Calculated properties

## rhombohedral HfZrVS6 (hafnium zirconium vanadium sulfide) (R3), two-dimensional structure, 1 ML
PBEsol+DMFT results
largest long-lived d-shell local moment in the paramagnetic state: 1.102 μB
instantaneous d-shell moment (maximum over sites): 1.884 μB
effective mass enhancement: 2.135